Q: What does harmonic transition-state theory on optB88-vdW//rev-vdW-DF2 give for the reaction Ru(hfac)2(CO)2* → Ru(CF3C(O)CC(CF3)O)(hfac)(CO)2* + H* on Ru(0001) precovered with 13.2 Al per nm² (1.59 nm² cell, hfac: hexafluoroacetylacetonate) (remark: the same calculation in rev-vdW-DF2 missed its lab check on clean surfaces' barriers; the barrier may be too high, as the path starts above the reactants' lowest state; the surface itself rearranges; the layer rearranges into a higher form than its reference, and a lower one may exist; the search may have missed a lower arrangement of the layer; may be too fast, as any rise to the separated fragments isn't counted)?
A: The log10 of the reaction probability per gas-surface collision at 300 °C is 0.0.